DFT results

## In$_3$AlP$_4$(11$\bar{2}$0) surface in P3m1, t$_{film}$ = 6.1 Å
HSE06@PBE results
ionization potential: 5.97 eV

## Si$_2$CGe(100) surface in Pmn2$_1$, t$_{film}$ = 8.5 Å
DFT (r2SCAN) results
ionization potential: 5.00 eV

## LaSi2NbO8 in I-4m2, (100) surface, 6.9 Å film
DFT (r2SCAN) results
ionization potential: 7.49 eV

## InBP$_2$(11$\bar{2}$0) surface in R3m, t$_{film}$ = 7.3 Å
DFT (PBEsol) results
ionization potential: 5.01 eV

## Al$_5$GaTe$_3$Se$_3$, atomically thin sheet
DFT (PBEsol) results
remark: doubtful
ionization potential: 5.49 eV

## Ca$_2$SnO$_4$ (calcium orthostannate) in Pbam, (010)-oriented surface, t$_{film}$ = 4.8 Å
DFT (PBE) results
ionization potential: 4.71 eV

## α-cristobalite GeO2 in P41212, (001) surface, 5.5 Å film
HSE06@PBE results
ionization potential: 9.53 eV

## zinc-blende CuCl in F-43m, (110) surface, 5.6 Å film
DFT (PBEsol) results
ionization potential: 5.35 eV

## Al$_3$PAs$_2$(11$\bar{2}$0) surface in P3m1, t$_{film}$ = 4.0 Å
PBE+D3(BJ) results
ionization potential: 5.77 eV

## Mg$_3$ZnO$_4$(110) surface in P4/mmm, t$_{film}$ = 10.6 Å
DFT (PBEsol) results
ionization potential: 4.82 eV

## ZrO$_2$ (zirconium dioxide), (010)-oriented slab, ≈8-Å-thick layer
DFT (PBEsol) results
ionization potential: 3.74 eV

## 3C-aluminum nitride(110) surface, t$_{film}$ = 9.3 Å
DFT (PBEsol) results
ionization potential: 5.75 eV
measured: AlN (P63mc): ionisation energy 9.5 eV (air-exposed epitaxial film, unchanged after sputter and anneal, synchrotron ARUPS)

## BiSb3Te6 in Pm, sheet, 1 layer
PBE+D3(BJ) results
ionization potential: 5.02 eV

## wurtzite zinc(II) selenide(10$\bar{1}$0) surface in P6$_3$mc, t$_{film}$ = 10.5 Å
DFT-LDA results
ionization potential: 5.88 eV
measured: ZnSe (F-43m): ionisation energy 6.7 eV (approximate value)

## wurtzite SiGe(10$\bar{1}$0) surface, 10.2 Å film with H-terminated surfaces
HSE06@PBE results
ionization potential: 4.78 eV

## GeSiO$_4$(010) surface in Cmmm, t$_{film}$ = 9.2 Å
DFT (PBE) results
ionization potential: 7.48 eV